DFT results

Task: estimate the r²SCAN result for monoclinic PtAu₂Sn₄ (space group C2/m, no. 12) (remark: on (20−1)).
Answer: PZC (r2SCAN) -0.35 V and Cdl (r2SCAN) 15.7 μF/cm²

Q: What does r²SCAN give for monoclinic Pd₃Te₄ (space group C2/m, no. 12) (face: (2 0 -1)) (remark: on (20−1))?
A: The PZC (r2SCAN) is 0.20 V and the Cdl (r2SCAN) is 12.6 μF/cm².